With PBEsol, we obtain for an isolated Rh adatom on two pseudomorphic Cu layers grown on Rh(111) (remark: the added element's arrangement is assumed) a nearest-neighbor Cu distance at the lowest-energy site of 2.31 Å, a perpendicular height over the clean surface's highest atom, in the most favorable site of 1.04 Å, a QTAIM (Bader) charge at the minimum-energy site of -0.26 e and an absolute Hirshfeld spin moment of the adatom at its most stable site of 0.00 μB.
Calculations on an individual Hf atom on the (100) surface of Cu with r2SCAN+rVV10 yield a minimum adatom–Cu distance at the TS of the lowest-barrier hop of 2.36 Å, a z$_{TS}$ − z$_{top}$(clean) for the lowest-barrier hop of 1.69 Å, a Bader charge at the transition state of the lowest-barrier hop of 1.08 e and a magnitude of the adatom's Hirshfeld spin moment at the transition state of the lowest-barrier hop of 0.00 μB.
Calculations on an isolated copper adatom on a two-layer pseudomorphic copper film on the (111) surface of iridium with r2SCAN+rVV10 (remark: the added element's arrangement is assumed) yield a nearest-neighbor Cu distance at the lowest-energy site of 2.35 Å, a perpendicular height over the clean surface's highest atom, in the most favorable site of 1.71 Å, a QTAIM (Bader) charge at the minimum-energy site of -0.05 e, an absolute Hirshfeld spin moment of the adatom at its most stable site of 0.00 μB and a ΔE$_{hcp}$-fcc of 0.019 eV.
With r2SCAN+rVV10, we obtain for a single Cu adatom on a (1×1) Cu monolayer on Mo(110) (remark: the added element's arrangement is assumed) a minimum adatom–Cu distance at the TS of the lowest-barrier hop of 2.28 Å, a z$_{TS}$ − z$_{top}$(clean) for the lowest-barrier hop of 1.53 Å, a Bader charge at the transition state of the lowest-barrier hop of -0.08 e and a magnitude of the adatom's Hirshfeld spin moment at the transition state of the lowest-barrier hop of 0.00 μB.